According to r2SCAN meta-GGA, Y2Cu5Bi (Imm2) has a formation energy of -0.21 eV per atom. According to r2SCAN+rVV10, triclinic Ge3MoP5 (P-1) has a formation energy of -0.15 eV per atom. At the r2SCAN meta-GGA level, Tc4Os3Al (P4/mmm) shows a formation energy of -0.06 eV per atom. In experiments on AlPO4 (hexagonal, P3121), the formation enthalpy is -1734 kJ/mol (298.15 K). According to r2SCAN meta-GGA, tetragonal aluminum phosphate (I-42m) has a formation energy of -2.51 eV per atom. According to r2SCAN+rVV10, CoGeNS2 (Pnma) has a formation energy of -0.30 eV per atom. At the r2SCAN meta-GGA level, hexagonal BMn3Rh3Si2 (P-62m) shows a formation energy of -0.60 eV per atom. At the r2SCAN meta-GGA level, triclinic Ba3Cu2Se4Sr (P-1) shows a formation energy of -1.85 eV per atom. According to rev-vdW-DF2, HgSb2S (R3m) has a formation energy of 0.02 eV per atom. At the r2SCAN+rVV10 level, trigonal I4N4O2Zr5 (P-3m1) shows a formation energy of -2.05 eV per atom. According to r2SCAN meta-GGA, monoclinic AlB4C4Li (C2/m) has a formation energy of -0.17 eV per atom. At the DFT (PBEsol) level, orthorhombic Ga2Mn3Si4 (Cmcm) shows a formation energy of -0.37 eV per atom. At the r2SCAN+rVV10 level, monoclinic GaSb3SnZn (Cc) shows a formation energy of -0.12 eV per atom. According to r2SCAN meta-GGA, monoclinic EuPtTe5Ti (P2_1/m) has a formation energy of -0.84 eV per atom. According to r2SCAN+rVV10, trigonal InSb2Sc (P3m1) has a formation energy of -0.45 eV per atom. At the r2SCAN meta-GGA level, rhombohedral AuGaIn2O5 (R3m) shows a formation energy of -1.61 eV per atom. At the r2SCAN meta-GGA level, Y4MnN5 (C2/m) shows a formation energy of -1.67 eV per atom. At the r2SCAN+U level, BiFe2TaO8 (Imm2) shows a formation energy of -1.92 eV per atom. At the r2SCAN+rVV10 level, orthorhombic In2O6SnZn (Pna2_1) shows a formation energy of -1.86 eV per atom. According to r2SCAN meta-GGA, orthorhombic Au2HfPtSr (Pmmn) has a formation energy of -0.81 eV per atom. At the r2SCAN+U+rVV10 level, orthorhombic O7TiW2 (Imm2) shows a formation energy of -2.42 eV per atom. At the r2SCAN meta-GGA level, cubic Co3Ni (Pm-3n) shows a formation energy of 0.09 eV per atom. According to r2SCAN+U, trigonal Fe8Ni3O18Te (P3) has a formation energy of -1.55 eV per atom. According to r2SCAN+U+rVV10, Rb7Mn2I11 (R3) has a formation energy of -1.42 eV per atom. At the r2SCAN meta-GGA level, Y3IrO6 (R-3) shows a formation energy of -3.05 eV per atom.